First-principles data

compound	space group	case	theory	remark	result
clean Ir(111)	-	N atom (bonded to 2 C and Ti, and to Ir of the surface; one of 3 alike) of intact adsorbed Ti(NMe2)4, adsorbed at an areal density of 0.98/nm²	r²SCAN on r²SCAN+rVV10 geometries	-	Bader charge of N (ground state) -1.15 e; Bader charge of N (with the core hole, counting its charge) -1.16 e; adsorbate's gain of Bader electrons with the core hole (which overstates the charge transfer) 0.70; range of the initial-state N 1s shifts over the like atoms (highest less lowest) 0.05 eV
Ru(0001), with a quarter layer of O in hcp hollows (2×2)	-	N atom (bonded to 3 Si) of intact adsorbed trisilylamine, coverage 0.99 per nm²	r²SCAN on r²SCAN+rVV10 geometries	at best metastable, as a reacted form is lower	Bader charge of N (ground state) -2.29 e; Bader charge of N (with the core hole, counting its charge) -1.75 e; adsorbate's gain of Bader electrons with the core hole (which overstates the charge transfer) 0.49
α-cristobalite SiO2(101) with 4.9 Q³ silanols/nm²	-	N atom (in C16H42N4Zr; bonded to H, 2 C and Zr; donating an H bond to O) of reacted Zr(NEt2)4 (turned into C16H42N4Zr (with H2 from the slab, on O)), adsorbed at an areal density of 0.61/nm²	r²SCAN on r²SCAN+rVV10 geometries	other products may be lower	Bader charge of N (ground state) -1.26 e; Bader charge of N (with the core hole, counting its charge) -1.23 e; adsorbate's gain of Bader electrons with the core hole (which overstates the charge transfer) 0.11
cubic yttrium oxide	-	H_i-N_O complex, charge 0, atom: N with 1 H at 1.03 Å, 4 Y at 2.31 to 2.39 Å and 1 O at 2.96 Å, part of the defect	r2SCAN	-	Bader charge of N (ground state) -1.73 e
bare W(110)	-	N atom (in C6H17N3Si; bonded to 2 C and Si, and to W of the surface; N-C 1.47 to 1.48 Å, N-Si 1.85 Å, N-surface W 2.31 Å) of reacted SiH(NMe2)3 (split into C6H18N3Si (on W) and H (on W)), coverage 0.88 per nm²	r²SCAN on r²SCAN+rVV10 geometries	other products may be lower	Bader charge of N (ground state) -1.49 e; Bader charge of N (with the core hole, counting its charge) -1.31 e; adsorbate's gain of Bader electrons with the core hole (which overstates the charge transfer) 0.61
beta-Si3N4	P63/m	C on Si's site next to interstitial H, charge +1	r2SCAN	-	Bader charge of N (one atom 1.5 Å from the defect's centre) -1.81 e; Bader charge of N (one atom 1.7 Å from the defect's centre) -1.99 e; Bader charge of N (one atom 1.8 Å from the defect's centre) -1.85 e; Bader charge of N (one atom 2.0 Å from the defect's centre) -1.81 e; Bader charge of Si (one atom 2.5 Å from the defect's centre) 3.06 e; Bader charge of N (one atom 2.8 Å from the defect's centre) -2.30 e
(-111)-oriented monoclinic HfO2 after surface hydroxylation (2.3 × 10¹⁴ terminal and 2.3 × 10¹⁴ bridging OH groups/cm²)	-	N atom (in C6H16HfN2; bonded to 2 C and Hf) of the adsorbed product of the step O-H* + O-Hf(NEtMe)3* → (O)2Hf(NEtMe)2* + HNEtMe (earlier: Hf(NEtMe)4 binds at O-H and loses NEtMe as HNEtMe), adsorbed at an areal density of 0.76/nm²	r²SCAN on r²SCAN+rVV10 geometries	the product may have lower forms	Bader charge of N (ground state) -1.31 e; Bader charge of N (with the core hole, counting its charge) -1.20 e; adsorbate's gain of Bader electrons with the core hole (which overstates the charge transfer) 0.22
wurtzite GaN	P63mc	Ge on Ga's site next to interstitial N, charge 0	r2SCAN	-	Bader charge of N (one atom 0.8 Å from the defect's centre) -1.14 e; Bader charge of N (one atom 1.4 Å from the defect's centre) -1.11 e; Bader charge of Ga (mean over 2 atoms 2.5 Å from the defect's centre) 1.62 e; Bader charge of N (mean over 2 atoms 2.5 Å from the defect's centre) -1.60 e; Bader charge of Ga (one atom 2.7 Å from the defect's centre) 1.65 e; Bader charge of N (one atom 2.8 Å from the defect's centre) -1.61 e
clean TiN(100) slab	-	surface N atom (bonded to 5 Ti, and to Ru of the adsorbate; 0.1 Å below the adsorbate-free surface's top heavy atom) beside the adsorbed product of the step RuO4 → RuO3* + O*, adsorbed at an areal density of 0.86/nm²	r²SCAN on r²SCAN+rVV10 geometries	may be in another magnetic state; the product may have lower forms	Bader charge of N (ground state) -1.60 e; Bader charge of N (with the core hole, counting its charge) -1.40 e
clean α-Al2O3(0001) surface	-	N atom (in C2H6N; bonded to 2 C, and to Al of the surface) of the adsorbed product of the step SiMe2(NMe2)2 → SiMe2(NMe2)* + NMe2*, adsorbed at an areal density of 0.73/nm²	r²SCAN on r²SCAN+rVV10 geometries	the product may have lower forms	Bader charge of N (ground state) -1.46 e; Bader charge of N (with the core hole, counting its charge) -1.29 e; adsorbate's gain of Bader electrons with the core hole (which overstates the charge transfer) 0.13
4H-silicon carbide	-	O_i-N_i complex, 4H polytype, charge -1, on the C site with 4 Si at 1.88 to 1.90 Å, atom: N with 1 C at 1.42 Å and 2 Si at 1.68 to 1.74 Å, part of the defect	r2SCAN	-	Bader charge of N (ground state) -1.93 e
bare, unpassivated (-111) surface of the monoclinic polymorph of ZrO2	-	N atom (bonded to 2 H and C, and to Zr of the surface; donating an H bond to O) of intact adsorbed aniline, adsorbed at an areal density of 0.75/nm²	r²SCAN on r²SCAN+rVV10 geometries	-	Bader charge of N (ground state) -1.30 e; Bader charge of N (with the core hole, counting its charge) -1.28 e; adsorbate's gain of Bader electrons with the core hole (which overstates the charge transfer) 0.17
2H-aluminum nitride	-	O_N-Ga_Al complex, charge state +1	r2SCAN	-	Bader charge of N (mean over 3 atoms 2.4 Å from the defect's centre) -2.18 e; Bader charge of Al (mean over 3 atoms 2.5 Å from the defect's centre) 2.42 e; Bader charge of N (one atom 2.9 Å from the defect's centre) -2.41 e; Bader charge of N (one atom 3.2 Å from the defect's centre) -2.41 e; Bader charge of N (mean over 2 atoms 3.7 Å from the defect's centre) -2.41 e; Bader charge of Al (mean over 2 atoms 3.7 Å from the defect's centre) 2.41 e
sinoite (disilicon dinitride oxide)	-	P_Si-C_N complex, charge state 0	r2SCAN	-	Bader charge of N (one atom 3.1 Å from the defect's centre) -2.31 e; Bader charge of O (one atom 3.2 Å from the defect's centre) -1.64 e; Bader charge of Si (one atom 3.4 Å from the defect's centre) 3.12 e; Bader charge of N (mean over 2 atoms 3.6 Å from the defect's centre) -2.31 e; Bader charge of Si (mean over 2 atoms 3.6 Å from the defect's centre) 3.13 e
gaseous 2-dimethylaminoethanol (Hdmae)	-	N atom (bonded to 3 C), isolated molecule	r²SCAN on r²SCAN+rVV10 geometries	-	Bader charge of N (ground state) -1.14 e; Bader charge of N (with the core hole, counting its charge) -1.14 e
TiN(001)/a-SiO2/TiN(001) stack with 1.7 extra O atoms per nm²	-	N atom (bonded to 1 Si at 1.71 Å and 5 Ti at 2.19 to 2.68 Å; 0.5 Å outside the electrode's outer plane) in a stack	r2SCAN	one small model of the interface	Bader charge of N (ground state) -2.11 e